First-principles data

compound & system & method & remark & magnitude of the doping-induced change in the vacuum-level step [eV] \\
\hline
unsupported ($\bar{1}$11) nanosheet comprising 6 cationic layers of m-HfO$_2$ (P21/c) & 2 H$_2$O on each face, 2 Al_Hf + 1 V_O per 44 Å² cell, dopants mid-film & r²SCAN+rVV10 & not checked against measurements; sensitive to the arrangement of H & 0.04 \\